First-principles data

As2 Ir1 Mn1 Sr1 (F222), -1.6% axial strain in the [001] direction
functional: optPBE-vdW
D(E) averaged from about 0.4 eV below to about 0.4 eV above EF: 0.546 states/eV per atom
maximum atom-resolved spin moment: 2.670 μ_B
E_strain: 0.747 meV atom⁻¹
uniaxial stress σ (positive in tension): -0.630 GPa

Gd1 Mo1 O4 (I4₁/amd)
functional: DFT (PBEsol)
a-axis length: 7.279 angstrom
unit-cell parameter c: 6.600 angstrom
calculated density: 6.025 g/cm³
nearest-neighbor distance averaged over all atoms: 1.901 angstrom

Ag1 Co3 Pd2 Sb6 (R3̄)
functional: AM05
D(E) averaged from about 0.4 eV below to about 0.4 eV above EF: 0.646 states/eV per atom

Mo1 Pd2 (Fmmm), keeping the CrPd₂ lattice
functional: DFT (r2SCAN)
D(E) averaged from about 0.4 eV below to about 0.4 eV above EF: 0.733 states/eV per atom

Ag1 Ga1 Pd4 (Cmmm)
functional: DFT (r2SCAN)
calculated density: 11.06 g/cm³
nearest-neighbor distance averaged over all atoms: 2.675 angstrom
a-axis length: 4.154 angstrom
unit-cell edge length b: 10.58 angstrom
unit-cell parameter c: 4.122 angstrom
avg. NN distance at the Pd site (14 neighbors): 2.901 angstrom

ordered Ga₀.₈Al₀.₂Sb (Cm), under biaxial strain of +0.8% in the (112̄0) plane
functional: DFT (LDA)
atomic volume: 28 Å³/atom

Hf3 Sn2 Ta1 (P3̄m1)
functional: DFT (PBEsol)
K0: 137 GPa

Pb5 S1 Se2 Te2 (Imm2)
functional: PET-OMAD-S (machine-learned potential)
atomic volume: 30 Å³/atom

Al1 As4 In5 P2 (P4mm)
functional: TM
remark: doubtful: it includes the strain energy of another functional's geometry
formation energy: -0.1 eV/atom

Ge1 Se3 Zn1 (R3̄)
functional: MACE-MPA-0 (machine-learned potential)
K0: 27 GPa

Al6 Ni1 Pt5 (Cmmm)
functional: PET-OMat-S (machine-learned potential)
formation energy: -0.9 eV/atom

F6 Ti1 Y1 (Fm3̄m)
functional: DFT (LDA)
D(E) averaged from about 0.2 eV below to about 0.2 eV above EF: 0.885 states/eV per atom
spin polarization near EF: 100 %
maximum atom-resolved spin moment: 0.690 μ_B

Co1 Pt7 (Fm3̄m), under biaxial strain of +2% in the (001) plane
functional: MEAM (force field)
atomic volume: 15 Å³/atom

HfNb3O8 (R-3m), +1% biaxial strain in the (0001) plane
functional: PET-OMAD-S (machine-learned potential)
E_strain: 2.035 meV atom⁻¹
mean in-plane stress σ∥ (positive = tensile): 3.111 GPa

O6 Si2 Sn1 (C2)
functional: AM05
calculated direct gap Eg,dir: 3.575 eV

Ni3 Ti2 V1 (R3̄m), +2% strain along [11̄00], no Poisson relaxation
functional: DFT (PBEsol)
D(E) averaged from about 0.2 eV below to about 0.2 eV above EF: 1.377 states/eV per atom
E_strain: 4.873 meV atom⁻¹
uniaxial stress σ (positive in tension): 5.985 GPa